First-principles data

tetragonal Zr2MnIr2NiAl2 (P-4m2, tetragonal) by HISS => density of states within about 0.4 eV of the Fermi energy 0.254 states/eV per atom
In4PAs3 (R-3m), (10-10) surface, 3.4 Å film by SG4 (remark: doubtful: it includes the strain energy of another functional's geometry) => surface energy 0.61 J m-2
monoclinic MgCdZn3Te5(010) slab (Cm, monoclinic), 6.6 Å film by DFT (PBEsol) => surface energy 0.33 J m-2
trigonal TlNO2(10-10) slab (P3121, trigonal), 11.1 Å film by DFT (PBEsol) => ionization potential 5.25 eV
Cr5Co (Cmmm), (100) surface, 5.9 Å film by r2SCAN meta-GGA (remark: doubtful) => density of states within about 0.2 eV of the Fermi energy 0.811 states/eV per atom, DOS spin polarization near EF 15.72 %, max. atomic spin moment ms 2.825 Bohr magnetons
orthorhombic FeAl5 (Pmma, orthorhombic) by OFR2 => density of states within about 0.4 eV of the Fermi energy 0.360 states/eV per atom
monoclinic Sr2ZnNBi(010) slab (P21/m, monoclinic), 4.2 Å film by r2SCAN+D3(BJ)-ATM => CBM depth below vacuum 1.93 eV
Ba3Sr3BiSb2Cl3 (Cm) by HSE06 hybrid DFT => directionally averaged hole effective mass (harmonic mean) 0.593 m_e, energy of mixing ΔE_mix (reference states: BaSrSbCl and BaSrBiCl, both in space group R3m) -0.449 meV atom⁻¹
tetragonal CoSn4(110) slab (I41/acd, tetragonal), 8.7 Å film by DFT (PBEsol) => work function φ 4.29 eV
trigonal PdAuNiSn2(11-20) slab (P3m1, trigonal), 8.7 Å film by vdW-DF3-opt1 => work function φ 4.74 eV
SrInBi2 (P4/mmm), neutral In vacancy, 32-atom cell, from the pure elements by r2SCAN meta-GGA (remark: doubtful) => defect formation enthalpy ΔHf 0.14 eV
orthorhombic ZrAuGa (Pnma, orthorhombic) by r2SCAN+D3(BJ) => density of states within about 0.4 eV of the Fermi energy 0.339 states/eV per atom
tetragonal FeGe2 (P42/mnm, tetragonal), V_{Ge}^{0} center, 24-atom cell by DFT (PBEsol) (remark: doubtful: the moment doesn't fit the electron count, so bands are partly filled on this k-mesh) => optical reflectivity at a wavelength of 589 nm 43.70 %, RI at 589 nm 4.262, Im(ñ) at 589 nm 1.610, RI at 193 nm 1.020, Im(ñ) at 193 nm 2.421
hexagonal Ti4ZnN3 (P63/mmc, hexagonal), C_{N} center (site 2 of 2), 16.7% C by DFT (PBEsol) => density of states within about 0.4 eV of the Fermi energy 0.504 states/eV per atom
tetragonal FePdP (P4/nmm, tetragonal) by rev-vdW-DF2 (remark: doubtful: it includes the strain energy of another functional's geometry) => E_form -0.53 eV per atom
rhombohedral V2CAs2 (R-3m, rhombohedral), nanosheet, 2 layers by HSE12s => density of states within about 0.2 eV of the Fermi energy 0.387 states/eV per atom